## silicon dangling bond back-bonded to three nitrogen atoms near the interface of Si3N4 with the (1-100) surface of GaN, at a depth of 4.5 Å in amorphous Si3N4 from interface 1
HSE06 results
remark: one site in one model; a metastable level; this method missed its lab check
vertical level above valence band of GaN (charge -1 to 0): 2.09 eV
relaxation energy after the vertical transition (charge -1 to 0): 1.12 eV
mass-weighted displacement ΔQ between the charge states (0/-1): 1.9 amu^½ Å

## a shorted capacitor of tetragonal (P4mm) PbTiO3 (001) between Ag(001) electrodes, 16 cation planes thick, ending in TiO2 below and PbO above, fcc Ag strained to fit the film, abrupt single-domain model, polarized toward the top interface, reached by spontaneous reversal from the opposite polarity, planes counted from the interface that the polarization points away from
r2SCAN+rVV10 results
remark: not checked against measurements; the electrode is strained by up to 5.0%
out-of-plane polar cation-anion offset in cation plane 7: 0.27 Å
out-of-plane polar cation-anion offset in cation plane 8: 0.35 Å
out-of-plane polar cation-anion offset in cation plane 9: 0.27 Å
out-of-plane polar cation-anion offset in cation plane 10: 0.35 Å
out-of-plane polar cation-anion offset in cation plane 11: 0.27 Å
out-of-plane polar cation-anion offset in cation plane 12: 0.35 Å

## Na2Si2O5 glass, one Ar atom, most stable site in a single supercell, center 3.01 Å from the nearest unperturbed host atom, shortest guest–host distance d(Ar–Na) = 3.04 Å
r2SCAN on r2SCAN+rVV10 geometries results
remark: not checked against measurements; a learned potential made the glass
solution energy (from the free gas, negative if bound): -0.05 eV

## bare (-111) surface of monoclinic ZrO2, surface O atom (bonded to 2 Zr, and to Al of the adsorbate; level with the adsorbate-free surface's top heavy atom) beside intact adsorbed AlEt3, surface concentration Γ = 0.75 nm⁻²
r2SCAN on r2SCAN+rVV10 geometries results
Bader charge of O (ground state): -1.42 e
Bader charge of O (with the core hole, counting its charge): -0.86 e

## pristine GaP(110) surface, etch step (*F)(*PH)GaF2 → the surface without it + GaF3(g) (GaF3 leaving; once the site has reacted with 3 HF), surface area of 1.25 nm² per cell
RPBE//r2SCAN+rVV10 results
remark: not checked against measurements; it's only for a move to another site; the saddle may be that of another motion
activation barrier: 0.66 eV
reverse barrier (from the adsorbed products): 0.62 eV
overall barrier (largest rise from any state to a later one, desorption included): 1.17 eV

## freestanding anatase (I41/amd) TiO2 (101) slab with 6 cation layers, 1 Al_Ti and 1 H_i in a bare 2×1 cell of 39 Å², dopants in the first subsurface cation layer
r2SCAN+rVV10 results
remark: not checked against measurements
solution energy (taking up corundum and H2O and giving off rutile TiO2): -0.025 eV per Al
change on doping in the vacuum-level step (face near the dopants minus far face): -0.12 eV

## Al7BN8 (Cm), Ba substituting for Al, ordered alloy, Wyckoff position 4b, coordinated by 4 N at an average distance of 1.90 Å
r2SCAN results
distance from the Ba atom to its nearest neighbour, N (charge +3): 2.42 Å
displacement of the Ba atom from the lattice site (charge +3): 0.85 Å
distance from the Ba atom to its nearest neighbour, N (charge +2): 2.40 Å
displacement of the Ba atom from the lattice site (charge +2): 0.82 Å
distance from the Ba atom to its nearest neighbour, N (charge 0): 2.32 Å
displacement of the Ba atom from the lattice site (charge 0): 0.27 Å

## joint HF–H3PO4 attack on the Si-O bond of Si(OH)2F-OH in water, 3 extra explicit H2O, [preassociated etchant] = 1 M, associative mechanism
ωB97M-V/SMD//B3LYP-D4 results
remark: this method missed its lab check
gas-phase electronic part of the Gibbs energy barrier at 25 °C: -75.9 kJ/mol
continuum solvation part of the Gibbs energy barrier at 25 °C: 49.6 kJ/mol
zero-point part of the Gibbs energy barrier at 25 °C: 11.7 kJ/mol
thermal enthalpy part of the Gibbs energy barrier at 25 °C: -5.0 kJ/mol
entropic (-TΔS) part of the Gibbs energy barrier at 25 °C: 63.6 kJ/mol

## MoOBr4(a) → MoBr4(a) + O(a) on the Si-terminated (110) face of Mo5Si3
RPBE//rev-vdW-DF2 results
remark: this method puts whole depositions too far uphill
reaction energy (each species adsorbed separately): -0.45 eV

## vacuum-separated HfO2 (111) slab containing 6 cation layers and constructed from the monoclinic structure (space group P21/c), no surface passivation, La incorporated on Hf sites of the second cation layer from the top, 2 per 49 Å² cell along with 1 oxygen vacancy
r2SCAN on r2SCAN+rVV10 geometries results
remark: the same calculation in r2SCAN+rVV10 missed its lab check
segregation energy from the film's middle (negative if favorable): -0.734 eV per La

## amorphous Ga-Zn oxide (Ga:Zn = 1:2), Ga atom (bonded to 4 O; 2.88 Å from the defect) at interstitial H (charge -1; as H on metal; nearest metals Zn at 1.6 Å, Ga at 2.9 Å, Zn at 3.0 Å, Zn at 3.2 Å and Ga at 3.4 Å)
r2SCAN results
remark: such values missed their lab check; a learned potential made the glass; usually not the lowest form at this charge
quadrupole coupling C_Q of ⁷¹Ga: 17.3 MHz
field-gradient asymmetry η: 0.67

## ZrSiO4 (I41/amd), La on Zr's site next to interstitial H, charge +2, spin 1, about C1 symmetry, nucleus: O with 1 Si at 1.64 Å and 2 Zr at 2.15 to 2.79 Å, with the most spin
PBEsol on HSE06 geometries results
remark: the defect's images may have set the spin's place
isotropic ¹⁷O hyperfine coupling a: -8.96 MHz
axial ¹⁷O hyperfine coupling b (A∥ = a + 2b): -34.0 MHz
quadrupole coupling eQVzz/h of ¹⁷O: -6.81 MHz
net spin on the atom (in its Voronoi cell): 0.431 electrons

## gas-phase protolysis Ta((CH3)3CN)(N(CH3)2)3 + H2O2 → Ta((CH3)3CN)(N(CH3)2)2(OOH) + HN(CH3)2
r2SCAN-D4//ωB97X-D3(BJ) results
remark: the same calculation in ωB97M-V missed its lab check on transition metals' reaction enthalpies
reaction enthalpy at 298 K: -72.2 kJ/mol

## calcia (Fm-3m), tensile axis ∥ [110], all other σij = 0
r2SCAN results
remark: this method missed its lab check; in r2SCAN an instability sets in before the peak
ideal tensile strength (first peak of the true stress): 25.2 GPa
ratio of the ideal strength to the Young's modulus: 0.128

## reaction Ir(MeCp)(cod)* → Ir(MeCp)* + cod* on Ir(111) precovered with 5.0 O per nm², 1.61 nm² cell, cod: 1,5-cyclooctadiene
r2SCAN+rVV10//rev-vdW-DF2 results
remark: the same calculation in rev-vdW-DF2 missed its lab check on clean surfaces' barriers; the barrier may be too high, as the path starts above the reactants' lowest state; DFT didn't follow the whole path
activation barrier from the adsorbed reactant: 2.09 eV
energy of the transition state relative to the gas-phase reactant: 0.24 eV

## amorphous InGaZnO4 with 6.9 OH/nm², band of the O-H stretch of hydrogen-bonded OH bonded to Ga and In (the lower in wavenumber of 2 such; one mode per cell) at the reacting site after the step O-H* + O-WF5* → (O)2WF4* + HF (earlier: WF6 binds at O-H and loses F as HF), in-plane cell area of 1.2 nm²
PBEsol results
remark: such values missed their lab check in r2SCAN+rVV10; one small patch, and a learned potential made the glass; the product may have lower forms
harmonic wavenumber: 2907 cm-1

## Mg at the Σ9 (114)[1-10] symmetric tilt boundary in face-centred cubic Rh, substituted for Rh, areal solute concentration 0.82 atoms/nm²
PBEsol + Landauer transport results
remark: the same calculation in r2SCAN missed its lab check on pure metals' clean boundaries; may not be converged
specific resistance added to the clean boundary's: 0.051 fΩ m²
specific resistance: 0.469 fΩ m²
mean electron reflection probability: 52.5 %
Landauer conductance per area: 1.119 ×10¹⁵ S/m²

## GaAl7N8 (Cm), interstitial Pt, an ordered alloy
G0W0 from r2SCAN + r2SCAN relaxation energies results
remark: a lower state may be missing; not converged with the cell's size; spin-orbit coupling matters here, and is left out; less sure for a partly filled d or f shell; the host's gap may be too narrow; not checked against measurements
transition level above valence band (+1/0): 2.04 eV
transition level above valence band (0/-1): 4.79 eV

## CH3CHO* → CH3CO* + H*, Al/Cu-terminated η2-CuAl(001), axes b < c < a
harmonic transition-state theory on optB88-vdW//rev-vdW-DF2 results
remark: the same calculation in rev-vdW-DF2 missed its lab check on barriers
log10 of the forward rate constant in s⁻¹ (200 °C): 7.1
log10 of the forward rate constant in s⁻¹ (300 °C): 8.1
log10 of the forward rate constant in s⁻¹ (400 °C): 8.8
log10 of the backward rate constant in s⁻¹ (300 °C, per site at unit coverages): 10.2
log10 of the reaction probability per collision from the gas (300 °C): 0.0

## beta-gallia, Li substituting for Ga, charge +1, spin 3/2, on the Ga site with 4 O at a mean 1.84 Å, about Cs symmetry, nucleus: Ga with 6 O at 1.93 to 2.06 Å, 2.03 Å from the atom with the most spin, mean of 2 alike
DD-PBE0 on HSE06 geometries results
remark: the ground state is unsure; the isotropic part lacks core polarization
isotropic ⁶⁹Ga hyperfine coupling a: -20.9 MHz
axial ⁶⁹Ga hyperfine coupling b (A∥ = a + 2b): -0.25 MHz

## amorphous indium gallium zinc oxide with an atomic ratio of In:Ga:Zn = 2:1:3, O atom (bonded to 2 In and 2 Zn; 3.62 Å from the defect) at an O vacancy (charge 0; the missing O was bonded to 2 In and 1 Zn; nearest metals In at 1.7 Å, In at 2.2 Å, Zn at 2.4 Å, In at 3.0 Å and In at 3.1 Å)
r2SCAN results
remark: not checked against measurements; a learned potential made the glass; with the core hole its sign may differ
initial-state O 1s binding-energy shift (relative to its element's mean in the defect-free film): 0.07 eV
initial-state O 1s binding-energy shift (relative to the same atom without the defect): -0.10 eV

## rutile SnO2 (P42/mnm), Ta on Sn's site next to a vacancy of Sn, charge -2, spin 1/2, about C1 symmetry, nucleus: Sn with 6 O at 2.06 to 2.08 Å, 3.57 Å from the atom with the most spin
DD-PBE0 on HSE06 geometries results
remark: the isotropic part lacks core polarization
isotropic ¹¹⁹Sn hyperfine coupling a: 23.0 MHz
axial ¹¹⁹Sn hyperfine coupling b (A∥ = a + 2b): -0.83 MHz

## (0001) surface of AlN with three fluorine atoms for every four outermost aluminum atoms, surface Al atom (bonded to 3 N, and to F of the adsorbate; 1.8 Å below the adsorbate-free surface's top heavy atom) beside intact adsorbed HF, surface concentration Γ = 1.00 nm⁻²
r2SCAN+rVV10 results
remark: the slab has an unscreened polarization field; partly dissociated, with a bond stretched by over 18%; a bond of the surface opens
shortest bond length Al-N: 1.88 Å
longest bond length Al-N: 1.89 Å
bond length Al-F (to the adsorbate): 1.77 Å

## a-Al2O3 on a-SiO2, O atom (bonded to 1 H at 1.00 Å and 2 Al at 1.85 to 1.92 Å; bonded to the added H; 2.6 Å into the amorphous Al2O3 from the interface) at an O vacancy with added 2 H (charge +2; 1.8 Å into the amorphous Al2O3 from the interface) in a stack
r2SCAN ΔSCF on HSE06 geometries results
remark: atoms' shifts narrowly missed their lab check; one small model of the interface; includes a wider rearrangement of the stack
core-level O 1s binding-energy shift (relative to the same atom without the defect): 2.59 eV

## amorphous In-Ga-Zn oxide (In:Ga:Zn = 4:1:1), O atom (bonded to 1 In and 2 Ga; 2.92 Å from the defect) at interstitial H (charge -1; as a hydroxyl; nearest metals In at 2.4 Å, Ga at 2.5 Å, In at 2.5 Å, In at 2.6 Å and Zn at 2.7 Å)
r2SCAN results
remark: such values missed their lab check; a learned potential made the glass; it may ionize in a larger cell; metals trap two of the electrons, and in HSE06 such forms are almost never as stable as charge +1; includes a lasting rearrangement of the glass
quadrupole coupling C_Q of ¹⁷O: 4.68 MHz
field-gradient asymmetry η: 0.43

## HfF4(100), ligand transfer F* + Si(CH3)3(NMe2) → NMe2* + SiF(CH3)3, which hands NMe2 to a top Hf atom (originally bonded to 6 F), surface area of 1.52 nm² per cell
HSE06-D3(BJ)//r2SCAN+rVV10 results
remark: not checked against measurements
adsorption energy before reaction (negative if bound): -1.64 eV
reaction energy (from the separated reactants to the separated products): -0.34 eV
reaction energy (from the separated reactants to the adsorbed products, before desorption): -1.10 eV
desorption energy of the gaseous product: 0.76 eV

## purple gold (Fm-3m), Hf substituting for Au
PBEsol on r2SCAN geometries results
remark: not checked against measurements
solution energy (against bulk Hf and bulk Au): 3.81 eV

## the reaction AlH(CH3)Cl* → Al(CH3)Cl* + H* on Al/Cu-terminated θ-CuAl2(101)
rev-vdW-DF2 results
remark: this method missed its lab check
activation barrier from the adsorbed reactant: 0.22 eV
energy of the transition state relative to the gas-phase reactant: -1.25 eV

## 1 ML H(fcc)/Ru(0001), surface Ru atom (bonded to 3 H and 9 Ru, and to C of the adsorbate; 0.3 Å above the adsorbate-free surface's top heavy atom) beside intact adsorbed CF3, surface concentration Γ = 0.99 nm⁻²
RPBE ΔSCF on r2SCAN+rVV10 geometries results
remark: its lab check passed, but had no case like this; at best metastable, as a reacted form is lower
core-level Ru 3d5/2 binding energy (from the Fermi level, calibrated to one measured line): 279.94 eV
core-level Ru 3d5/2 binding-energy shift (relative to the substrate's own line): -0.06 eV

## amorphous indium gallium zinc oxide with an atomic ratio of In:Ga:Zn = 3:1:2, random O atom, pristine
LAK with a full core hole on r2SCAN geometries results
remark: such values missed their lab check; a learned potential made the glass
onset of the O K-edge absorption (where the cross-section reaches 0.25 Mb, with 1 eV broadening, calibrated to ZnO's measured peak, mean over the 5 sites where it's bonded to 2 In and 1 Zn): 531.21 eV
onset of the O K-edge absorption (where the cross-section reaches 0.25 Mb, with 1 eV broadening, calibrated to ZnO's measured peak, mean over the 4 sites where it's bonded to 2 In and 2 Zn): 531.55 eV
onset of the O K-edge absorption (where the cross-section reaches 0.25 Mb, with 1 eV broadening, calibrated to ZnO's measured peak, mean over the 5 sites where it's bonded to 3 In): 531.29 eV
onset of the O K-edge absorption (where the cross-section reaches 0.25 Mb, with 1 eV broadening, calibrated to ZnO's measured peak, mean over the 3 sites where it's bonded to 3 In and 1 Ga): 531.59 eV
onset of the O K-edge absorption (where the cross-section reaches 0.25 Mb, with 1 eV broadening, calibrated to ZnO's measured peak, mean over the 11 sites where it's bonded to 3 In and 1 Zn): 531.70 eV
onset of the O K-edge absorption (where the cross-section reaches 0.25 Mb, with 1 eV broadening, calibrated to ZnO's measured peak, mean over the 7 sites where it's bonded to 1 In, 1 Ga and 1 Zn): 531.91 eV

## aluminium oxide (R-3c), mode I cleavage on (01-11), corundum-type structure, a corrugated cut whose sides interlock by 0.44 Å, with O outermost on both sides
r2SCAN results
remark: not checked against measurements; this cut was chosen for its relaxed work, and a flat one may break fewer bonds
rigid work of separation (both faces together, unrelaxed): 6.66 J/m²
peak traction (in rigid separation): 49.4 GPa
opening at the peak traction: 0.45 Å
rigid work of separation per broken bond: 1.92 eV

## HfZrO4 (Pc), C on O's site next to Si on Hf's site, polar orthorhombic phase, Hf and Zr in alternate (001) planes, charge -2, at a 4-fold site of O, C1 symmetry, local vibrational mode: the 3rd highest of 3
HSE06 at r2SCAN's lattice results
remark: its lab check passed, but had no case like this; the structure may be metastable in r2SCAN; may lie within the host's longitudinal optical band
harmonic wavenumber: 804 cm-1